First-principles data

compound; space group; system; method; remark; result
bixbyite In2O3; -; substitutional Mg on the In site paired with substitutional Hf on the In site, charge +1, spin 1/2, on the In site with 6 O at a mean 2.18 Å and the In site with 6 O at a mean 2.19 Å, about C1 symmetry, nucleus: O with 1 Mg at 2.18 Å and 2 In at 2.19 to 2.29 Å, with the most spin; PBEsol on HSE06 geometries; -; "isotropic hyperfine interaction with the oxygen-17 nucleus -21.8 MHz; anisotropic ¹⁷O hyperfine coupling constant b (A∥ = a + 2b) -76.1 MHz; electric quadrupole interaction constant eQV_zz/h of O-17 -8.21 MHz; spin density integrated over the atom's Voronoi cell 0.519 electrons"
hexagonal La2O3; P-3m1; Ni on La's site, net spin 5 μB at charge +2 and 4 μB at charge +1; HSE06; "the same atoms are lower as another defect; the spin is unsure; such energies were too low in their lab check"; vertical PL energy, conduction band electron captured by the defect at q = +2 3.34 eV
C at the coincidence interface of Cu(111) with two sheets of 2H-MoS2; -; one solute atom per 1.04 nm², with MoS2 strained -0.2% and -0.2% to fit a 19:12 surface-cell match at 6.6° rotation; rev-vdW-DF2; "the same calculation in r2SCAN missed its lab check; an idealized interface, with no sites tried inside the MoS2; includes a transfer of charge that parted faces wouldn't have"; Rice-Wang change in work of separation per solute atom, solute on the MoS2 fracture surface (negative if embrittling) 3.13 eV
a free-standing (100) film of 6 cation layers cut from β (C2/m) Ga2O3; -; indexed on a 12.2 × 3.0 × 5.8 Å cell, 2×1 cell, with 5 H2O taken up on each face per 35 Å² cell; r²SCAN+rVV10; "not checked against measurements; some molecules are loosely bound and turn easily; sensitive to the arrangement of H"; "avg. O bond length (O CN = 3, lower-E_vac side) 1.93 Å; average Bader charge Q_B of oxygen with 3 neighbouring cations at the face where the vacuum level is lower -1.30 e; ⟨d(OH–cation)⟩ for OH bound to 1 cation (lower-vacuum-level surface) 1.93 Å; average OH Bader charge on the termination with the lower vacuum level (species bound to 1 cation) -0.67 e; average bond length of OH bonded to 3 cations on the surface with the lower vacuum level 2.12 Å; mean q_Bader of OH bound to 3 cations (face with lower E_vac) -0.66 e"
Ru(0001)-p(2×2)-O (θ = 1/4, hcp sites); -; "Cl atom (bonded to S; one of 2 alike) of intact adsorbed SOCl2, areal coverage of 0.99 per square nanometer"; r²SCAN ΔSCF on r²SCAN+rVV10 geometries; at best metastable, as a reacted form is lower; Cl 2p3/2 binding energy (referenced to the Fermi level, calibrated to one measured line) 198.25 eV
reaction Mo((CH3)3CN)2(N(CH3)2)2* → Mo((CH3)3CN)2(CH3NCH2)(N(CH3)2)* + H* on Si-terminated tetragonal MoSi2(112) precovered with 19.4 Mo per nm²; -; surface cell area 1.65 nm²; harmonic transition-state theory on optB88-vdW//rev-vdW-DF2; "the same calculation in rev-vdW-DF2 missed its lab check on clean surfaces' barriers; an adsorbed state may be short-lived; only an estimate, as no saddle converged; may be too fast, as any rise to the separated fragments isn't counted"; "log10 of the forward rate constant in s⁻¹ at 200 °C 10.4; log10 of the forward rate constant in s⁻¹ at 300 °C 11.0; log10 of the forward rate constant in s⁻¹ at 400 °C 11.3"
rutile GeO2; P42/mnm; Cd on Ge's site, charge 0, spin 1, about D2h symmetry, nucleus: O with 3 Ge at 1.87 to 1.91 Å, 4.44 Å from the atom with the most spin, mean of 8 alike; r²SCAN on HSE06 geometries; in a test radical the isotropic part was over 25% off the all-electron value; "isotropic hyperfine interaction with the oxygen-17 nucleus -1.77 MHz; anisotropic ¹⁷O hyperfine coupling constant b (A∥ = a + 2b) -2.27 MHz"
Al0.67Sc0.33N with 8.33% of anion sites occupied by As, in the layered hexagonal form held flat; -; fully relaxed, single Al32Sc16N44As4 SQS; r²SCAN+rVV10; -; "effective coordination number of aluminum 4.0; average bond length of Al 1.967 Å; effective coordination number of scandium 4.5; average bond length of Sc 2.156 Å; effective coordination number of nitrogen 4.2; average bond length of N 2.006 Å"
ferroelectric orthorhombic HfO2; -; substitutional F on the O site paired with substitutional C on the O site, charge +2, spin 1/2, on the O site with 3 Hf at a mean 2.10 Å and the O site with 3 Hf at a mean 2.10 Å, about C1 symmetry, nucleus: Hf with 7 O at 2.04 to 2.21 Å and 1 C at 2.85 Å, 2.85 Å from the atom with the most spin; DD-PBE0 on HSE06 geometries; the electron may be partly the host's own; spin density integrated over the atom's Voronoi cell 0.009 electrons
amorphous oxide with a metal composition of In:Ga:Zn = 1:4:1; -; O atom (bonded to 2 In and 1 Ga at 1.82 to 2.48 Å), pristine, quenched model 7; r²SCAN; "such values missed their lab check; a learned potential made the glass; the sign means little, as η is near 1"; "electric quadrupole coupling constant C_Q of the O-17 nucleus 4.75 MHz; quadrupole asymmetry parameter η 0.91"
InSb (F-43m) with Mg on 3.12% of the In sites (4.5×10²⁰ cm⁻³); -; periodic array of neutral dopants, at the undoped r2SCAN+rVV10 lattice, no spin-orbit coupling; r²SCAN; not checked against measurements; calculated undoped host band gap 0.106 eV
(0001)-oriented α-Al2O3 with a hydroxylated surface (15.3 bridging OH sites/nm²); -; band of the O-H stretch of weakly hydrogen-bonded OH bonded to two Al (one mode per cell) at the reacting site after the step O-H* + Hf(MeCp)2Me(OMe) → O-Hf(MeCp)2(OMe)* + CH4, cell area 1.4 nm²; PBEsol; "not checked against measurements; the product may have lower forms"; IR intensity per cell from the dynamic dipole normal to the surface 23 km/mol